First-principles data

Task: estimate the MACE-MPA-0 (machine-learned potential) result for CoNiSi₄ in R3̄m, rhombohedral.
Answer: cell volume per atom 13.1 Å^3/atom

Task: estimate the DFT (r2SCAN) result for α-Sn in Fd-3m (at 2 GPa).
Answer: cell length a 6.477 angstrom, density ρ 5.805 g/cm^3, mean NN distance 2.804 angstrom, shortest bond length from Sn to its first coordination sphere 2.804 angstrom, maximum distance from Sn to its first-shell neighbors 2.804 angstrom and ΔV/V0 -4.115 %
Measurements on Sn (cubic (FCC lattice), Fd-3m) at ambient pressure find a = 6.491 Å. Measurements on Sn (grey, diamond, Fd-3m) at ambient pressure find a density of 5.75 g/cm³ (298 K).

Task: estimate the hybrid DFT (HSE06) result for CsKMnF₄ in I4mm, tetragonal.
Answer: calculated electronic band gap 4.32 eV

Q: What does DFT (r2SCAN) give for an atomically thin sheet of PtZrSe₄?
A: The EA is 4.93 eV.